Computed values

MgCaO₂ [R3̄m], (0001)-plane biaxial strain: -2.4%, cell clamped out of plane
functional: r²SCANh
calculated minimum direct band gap: 6.460 eV

HfTiSi [P4/nmm]
functional: GGA-PBEsol
electron-phonon resistivity at 300 K: 33.7 μΩ·cm

Ge₂Si₃C₃ [Pm]
functional: r²SCAN+SOC
DOS near E_F (about ±0.2 eV): 0.162 states/eV per atom

Pb₂CuO₂F₂ [I4/mmm]
functional: r²SCAN
ρ: 8.916 g/cm^3
mean nearest-neighbour distance: 2.267 Å
unit-cell parameter a: 3.849 Å
lattice parameter c: 13.78 Å
average Pb-site bond length (9 nearest neighbors): 2.703 Å